Simulation summary

formula & system & method & remark & Cu 2p3/2 binding energy (referenced to the Fermi level, calibrated to one measured line) [eV] & Cu 2p3/2 binding energy shift relative to the substrate peak [eV] & initial-state contribution to the substrate-referenced copper 2p3/2 binding-energy shift [eV] & ΔBE_final(Cu 2p3/2) vs. substrate peak [eV] \\
\hline
pristine Cu(111) & surface Cu atom (bonded to 9 Cu, and to Si of the adsorbate; level with the adsorbate-free surface's top heavy atom; Cu-Cu 2.48 to 2.61 Å, Cu-adsorbate Si 2.27 Å; one of 2 alike) beside intact adsorbed SiCl2, at a coverage of 1.14/nm² & r2SCAN ΔSCF on r2SCAN+rVV10 geometries & its lab check passed, but had no case like this; at best metastable, as a reacted form is lower & 933.13 & 0.33 & 0.48 & -0.15 \\